DFT results

DFT (PBE) gives ordered Ge₀.₂Si₀.₈C (Cm) (uniaxially strained by +1.5% along [010]) a calculated Eg (direct) of 2.081 eV.
DFT (PBEsol) predicts that AlTh (Cmcm) (uniaxially strained by +1.2% along [100]) (remark: without LO-TO splitting) has a top zone-centre optical mode of 349 1/cm.
PBE+D3(BJ) predicts that ordered In₀.₅Ga₀.₅S (P3̄m1) has a min. optical phonon freq. at Γ (imag. as negative) of 21.64 1/cm.
DFT (PBE) predicts that alpha-magnesium orthosilicate (pressurized to 1.5 GPa) has a calculated Eg (direct) of 4.853 eV. In the lab, Mg2SiO4 (forsterite, Pnma) at ambient pressure shows a band gap of 8.7 eV (300 K, normal-incidence specular reflectance).
DFT (PBE) gives InBSb₂ (P4̄m2) (+1% (001) biaxial strain) a lattice parameter a of 4.151 Å, a length of lattice vector c of 6.215 Å, a D_calc of 5.723 g cm⁻³, a nearest-neighbor distance averaged over all atoms of 2.509 Å, a shortest Sb–neighbor distance in the first coordination shell of 2.412 Å and a d_max from Sb to its first coordination shell of 2.412 Å.
SevenNet-l3i5 (machine-learned potential) predicts that Ni2Cu2N (P4/mmm) (-0.8% uniaxial strain along [110]) has a total energy per atom referenced to zero strain of 0.169 meV atom⁻¹ and a uniaxial normal stress (compression negative) of -0.633 GPa.
rigid-ion Morse (force field) gives ordered Ge₀.₅Si₀.₅O₂ (P4̄2₁m) a cell volume per atom of 8.9 Å^3/atom.
MACE-MPA-0 (machine-learned potential) predicts that RbScPBr (R3m) has a GH of 16.37 GPa, an E_VRH of 42.87 GPa, an elastic stiffness coefficient c11 of 58.73 GPa, an elastic stiffness coefficient c12 of 27.21 GPa, an elastic stiffness coefficient c13 of 25.57 GPa and an elastic stiffness coefficient c33 of 62.92 GPa.
PET-OMat-S+D3(BJ) (machine-learned potential) gives TaCu₃Te₃Se (R3m) (under biaxial strain of +2.4% in the (101̄0) plane, other dimensions fixed) a total energy per atom referenced to zero strain of 6.733 meV atom⁻¹ and an average in-plane stress (σxx + σyy)/2 (tensile > 0) of 1.719 GPa.
MEAM (force field) predicts that Fe₂Mn (C2/m) (+1.5% (001) biaxial strain) has a total energy per atom referenced to zero strain of 2.344 meV atom⁻¹ and an average in-plane stress (σxx + σyy)/2 (tensile > 0) of 1.901 GPa.
MACE-MPA-0 (machine-learned potential) gives MoNbTi₂S₈ (C2/m) a min. optical phonon freq. at Γ (imag. as negative) of -109.2 1/cm.
DFT (PBE) gives TaRuCo2 (P4/mmm) an in-plane ρλ product of 7.320 10⁻¹⁶ Ω m² and a ρλ along the c-axis of 5.807 10⁻¹⁶ Ω m².
MACE-MPA-0 (machine-learned potential) predicts that CsCl-type MgPd has a ΔEf of -0.74 eV atom⁻¹.
MACE-MPA-0 (machine-learned potential) gives NaLaTi₂O₆ (sodium lanthanum titanate) (P4/mmm) a compression modulus of 189 GPa.
DFT (PBEsol) gives ThSbTe (P4/nmm) a D(E) averaged from about 0.2 eV below to about 0.2 eV above EF of 0.497 states/eV per atom, a GH of 34.80 GPa, an E_VRH of 90.92 GPa, an elastic stiffness coefficient c11 of 112.5 GPa, an elastic stiffness coefficient c12 of 75.56 GPa and an elastic stiffness coefficient c13 of 51.10 GPa.
DFT (PBEsol) predicts that ordered In₀.₇₅Ga₀.₂₅N (C2/m) (-0.8% (001) biaxial strain) has a total energy per atom referenced to zero strain of 1.818 meV atom⁻¹ and an average in-plane stress (σxx + σyy)/2 (tensile > 0) of -2.920 GPa.